Calculated properties

When orthorhombic YScO3(001) on cubic BAs(110) is calculated with r2SCAN+rVV10, the W_sep is 2.45 J m-2, the shortest interfacial contact distance is 1.43 Å and the interfacial dipole energy is -3.44 eV.
We ran r2SCAN+rVV10 on R-3m KDyS2(0001) on Cmcm AgCuS(100) and found that its W_sep is 0.638 J m-2, its shortest interfacial contact distance is 2.48 Å and its interfacial dipole energy is -3.32 eV.